First-principles data

crystal  space group  system  theory  result  experiment
Zr2NbCo2  Immm  +3.6% biaxial strain in the (001) plane  HSE06  theoretical E_gap 0.00 eV  -
ferroelectric orthorhombic HfO₂  -  -  r2SCAN  softest optical mode frequency at q = 0 (negative if unstable) 122.0 cm⁻¹; average electronic part of the relative permittivity 4.701; isotropically averaged refractive index n(λ → ∞) 2.168  HfO2 (phase not stated): electronic permittivity 4 (refractive index squared), refractive index 1.95 (infrared)
Ga₂AlN₂P  P3m1  -  PBEsol  softest optical mode frequency at q = 0 (negative if unstable) 86.72 cm⁻¹  -
ScRh5  Cmmm  -  r2SCAN  calculated density 10.69 g cm⁻³; average distance from each atom to its closest neighbor 2.683 Å; mean nearest-neighbour (NN) distance of scandium for a coordination number of 12 2.763 Å  -